Compound & Symmetry & Method & Result \\
\hline
Pd$_{3}$Zr & Pm$\bar{3}$m & DFT (r2SCAN) & average atomic basin volume of zirconium from Bader analysis 12.5 Å3; average atomic basin volume of palladium from Bader analysis 17.1 Å3 \\
InAuTb & P$\bar{6}$2m & DFT (r2SCAN) & average atomic basin volume of terbium from Bader analysis 17.7 Å3; average atomic basin volume of gold from Bader analysis 28.0 Å3; average atomic basin volume of indium from Bader analysis 22.8 Å3 \\
Zr2Ta2Ru & I4/mmm & DFT (r2SCAN) & average atomic basin volume of zirconium from Bader analysis 14.7 Å3; average atomic basin volume of tantalum from Bader analysis 20.3 Å3; average atomic basin volume of ruthenium from Bader analysis 23.1 Å3 \\
CeBaSe$_{4}$ & C2/m & r²SCAN+rVV10 & average atomic basin volume of barium from Bader analysis 26.6 Å3; average atomic basin volume of cerium from Bader analysis 19.2 Å3; average atomic basin volume of selenium from Bader analysis 30.8 Å3 \\
C$_{22}$H$_{26}$CdN$_{4}$O$_{6}$ & C2 & r²SCAN+rVV10 & average atomic basin volume of nitrogen from Bader analysis 13.4 Å3; average atomic basin volume of hydrogen from Bader analysis 5.7 Å3; average atomic basin volume of cadmium from Bader analysis 16.0 Å3; average atomic basin volume of carbon from Bader analysis 9.1 Å3; average atomic basin volume of oxygen from Bader analysis 16.3 Å3 \\
CaMgMnF6 & P-31c & r²SCAN+U & average atomic basin volume of calcium from Bader analysis 11.7 Å3; average atomic basin volume of magnesium from Bader analysis 4.5 Å3; average atomic basin volume of manganese from Bader analysis 10.4 Å3; average atomic basin volume of fluorine from Bader analysis 14.7 Å3 \\
Ti6IrCu & I4/mmm & DFT (r2SCAN) & average atomic basin volume of titanium from Bader analysis 14.2 Å3; average atomic basin volume of iridium from Bader analysis 24.8 Å3; average atomic basin volume of copper from Bader analysis 16.1 Å3 \\
Ce8C4O3 & C2/m & DFT (r2SCAN) & average atomic basin volume of cerium from Bader analysis 20.5 Å3; average atomic basin volume of carbon from Bader analysis 16.4 Å3; average atomic basin volume of oxygen from Bader analysis 13.0 Å3 \\
NiLa$_{2}$CaSr & P4/mmm & DFT (r2SCAN) & average atomic basin volume of strontium from Bader analysis 32.9 Å3; average atomic basin volume of calcium from Bader analysis 19.9 Å3; average atomic basin volume of lanthanum from Bader analysis 46.7 Å3; average atomic basin volume of nickel from Bader analysis 37.5 Å3 \\
BiZrHfSb & P$\bar{3}$m1 & r²SCAN+rVV10 & average atomic basin volume of hafnium from Bader analysis 16.5 Å3; average atomic basin volume of zirconium from Bader analysis 16.6 Å3; average atomic basin volume of bismuth from Bader analysis 34.9 Å3; average atomic basin volume of antimony from Bader analysis 32.5 Å3 \\
Na2Mn2VSe6 & C2/m & DFT (r2SCAN) & average atomic basin volume of sodium from Bader analysis 9.8 Å3; average atomic basin volume of manganese from Bader analysis 10.7 Å3; average atomic basin volume of vanadium from Bader analysis 10.8 Å3; average atomic basin volume of selenium from Bader analysis 32.4 Å3 \\
TlAsH$_{2}$Cl$_{8}$ & P$\bar{1}$ & r²SCAN+rVV10 & average atomic basin volume of thallium from Bader analysis 17.7 Å3; average atomic basin volume of arsenic from Bader analysis 14.0 Å3; average atomic basin volume of hydrogen from Bader analysis 2.6 Å3; average atomic basin volume of chlorine from Bader analysis 30.5 Å3 \\